crystal & space group & case & theory & remark & quadrupole coupling eQVzz/h of ⁹¹Zr [MHz] \\
\hline
monoclinic ZrO2 & P21/c, #14 & pair made of the O vacancy and a Ta-for-Zr substitution, charge 0, spin 1/2, on the O site with 4 Zr at a mean 2.21 Å, about C1 symmetry, nucleus: Zr with 7 O at 2.05 to 2.27 Å, 3.42 Å from the atom with the most spin & r2SCAN on HSE06 geometries & not checked against measurements & -23.7 \\